Simulation summary

| formula | symmetry | system | method | remark | energy of substitution [eV] |
|---|---|---|---|---|---|
| niobium gallium carbide MAX phase | - | substitutional N on the C site (NC), 1 out of 8 | HSE06 | - | -0.5 |
| Hf₅Si₃ | P6₃/mcm | substitutional In on the Hf site (InHf) (15-fold site), 1 out of 20 | r²SCAN | - | 2.2 |
| fergusonite lutetium niobate | C2/c | substitutional Mn on the Lu site (MnLu), 1 out of 4 | HSE06 | - | 6.4 |
| In₂AlPSb₂ | I4̄m2 | substitutional Si on the Al site (SiAl), 1 out of 5 | PET-OMat-S (machine-learned potential) | - | 0.9 |
| YScN₂ | R3m | substitutional As on the N site (AsN) (site 8 of 8), 1 out of 24 | HSE06 | - | 3.3 |
| In₃GaPAs₃ | P3m1 | substitutional Si on the As site (SiAs) (next to 3 Ga and 1 In), 1 out of 12 | GGA-PBEsol | - | 1.2 |
| TiMoB₄ | P6/mmm | substitutional O on the B site (OB), 1 out of 16 | MS-PBEl | doubtful: it includes the strain energy of another functional's geometry | 1.4 |
| CdI2-type SiS2 | P-3m1 | Pb substituting for Si, 1 in 9 | HSE06 | doubtful: it includes the strain energy of another functional's geometry | 3.1 |
| Cu₂ZnSiS₂Te₂ | Fmm2 | substitutional I on the Te site (ITe), 1 out of 8 | LDA | doubtful: it includes the strain energy of another functional's geometry | 0.5 |
| In2BiO5 | C2/c | Cl substituting for O (next to 2 Bi and 2 In), 1 in 20 | rev-vdW-DF2 | doubtful: it includes the strain energy of another functional's geometry | 1.1 |
| TaSi₂ (tantalum disilicide) | P3₁12 | substitutional Ge on the Ta site (GeTa), 1 out of 9 | r²SCAN | - | 5.0 |
| Sc₂Ge₃S₃Te₃ | R3m | substitutional Pb on the Sc site (PbSc) (3-fold site), 1 out of 6 | vdW-DF2 | doubtful: it includes the strain energy of another functional's geometry | 2.2 |
| Hf4TaSe10 | P-3m1 | Cl substituting for Se (site 1 of 5), 1 in 40 | r2SCAN+D3(BJ) | - | -0.4 |
| ScSbTe | I4/mmm | substitutional Cl on the Te site (ClTe), 1 out of 10 | PET-MAD-S 1.6 (machine-learned potential) | - | -1.0 |
| Cs₂PtH₄ | P4₂/mnm | substitutional Ag on the Pt site (AgPt), 1 out of 4 | GGA-PBEsol | - | 2.9 |
| ZrAgCu | P6̄m2 | substitutional Nb on the Zr site (NbZr), 1 out of 12 | MACE-MPA-0 (machine-learned potential) | - | 0.9 |
| ordered CoGe₀.₆₂₅Si₀.₃₇₅ | R3 | substitutional Pd on the Co site (PdCo) (site 4 of 4), 1 out of 16 | vdW-DF-cx | doubtful: it includes the strain energy of another functional's geometry | 0.3 |
| Mg₄Au₃Ga | P4/mmm | substitutional Zn on the Ga site (ZnGa), 1 out of 4 | BEEF-vdW | doubtful: it includes the strain energy of another functional's geometry | 0.0 |
| Au₄Si | C222₁ | substitutional Sn on the Si site (SnSi), 1 out of 6 | r²SCAN | - | 0.4 |
| VNi | P4/nmm | substitutional Ag on the Ni site (Ag_Ni), 1 out of 16 | GGA-PBEsol | - | 1.6 |
| Hf2Ta2WC5 | R-3m | Mo substituting for W, 1 in 4 | r2SCAN-L | doubtful: it includes the strain energy of another functional's geometry | -0.3 |
| TiW₂NbO₈ | Pmm2 | substitutional Sc on the W site (ScW) (site 2 of 2), 1 out of 4 | GGA-PBEsol | - | -6.0 |
| pyrite-type PdN2 | Pa-3 | Ca substituting for Pd, 1 in 8 | LAK | doubtful: it includes the strain energy of another functional's geometry | -3.1 |
| Mo₉PtNiCu | P4mm | substitutional Nb on the Mo site (NbMo) (next to 8 Mo and 4 Ni), 1 out of 36 | r²SCAN | - | -0.1 |
| Ga₇AlP₂As₆ | R3m | substitutional In on the Ga site (InGa) (site 4 of 7), 1 out of 21 | vdW-DF3-opt1 | doubtful: it includes the strain energy of another functional's geometry | 0.3 |
| FeIr₃ | P4/mmm | substitutional Ca on the Fe site (CaFe), 1 out of 8 | GGA-PBEsol | - | 1.1 |
| Cs₄FeO₃ | P1̄ | substitutional Al on the Fe site (AlFe), 1 out of 4 | r²SCAN | - | -2.2 |
| CoPdNi2 | P-6m2 | Cu substituting for Pd, 1 in 9 | r2SCAN+rVV10 | doubtful: it includes the strain energy of another functional's geometry | -0.3 |
| KHS (potassium hydrosulfide) | Cmcm | substitutional As on the S site (AsS), 1 out of 8 | PET-OMat-S+D3(BJ) (machine-learned potential) | - | 2.9 |
| Yb₂CN₂O₂ | P3̄m1 | substitutional Si on the C site (SiC), 1 out of 4 | HSE06 | - | 1.9 |
| HgAl2SeTe3 | P1 | S substituting for Se, 1 in 5 | HSE06 | - | -0.2 |
| MgCo₂B₂ | I4/mmm | substitutional In on the Mg site (InMg), 1 out of 5 | GGA-PBEsol | - | 1.1 |